{"formula": "InGaZnO4 (amorphous)", "case": "In atom (neighbours O at 2.06, 2.09, 2.11 and 2.17 Å; nearest metal Zn at 2.98 Å; 2.07 Å from the defect) at an O vacancy (charge +1; the missing O was bonded to 3 In and 1 Ga; nearest metals In at 2.1 Å, In at 2.2 Å, In at 2.3 Å, Ga at 2.3 Å and Ga at 3.3 Å)", "xc": "HSE06 on r2SCAN geometries", "remark": "not checked against measurements; a learned potential made the glass; it may ionize in a larger cell; this method's Ga and In couplings were 30 to 70% too small in two measured radicals; the isotropic part lacks core polarization; this form is never the stable one in HSE06", "isotropic hyperfine constant A_iso of ¹¹⁵In [MHz]": 896, "principal ¹¹⁵In hyperfine coupling constant of least magnitude [MHz]": 859, "principal value of A(¹¹⁵In) with the second-largest magnitude [MHz]": 862, "¹¹⁵In HFCC (largest-magnitude principal component) [MHz]": 965}
{"formula": "Ni2Al3", "sg": "P-3m1", "case": "C trapped at a vacancy of Ni, C next to 4 Al, including the vacancy's formation, C taken from CH4 with release of H2, removed Ni referred to the pure element", "xc": "r2SCAN+rVV10 on rescaled r2SCAN geometries", "remark": "not checked against measurements", "dissolution energy neglecting zero-point vibrations [eV]": 5.15, "solution energy with zero-point vibrational energy (ZPVE) evaluated at the r2SCAN level [eV]": 4.55}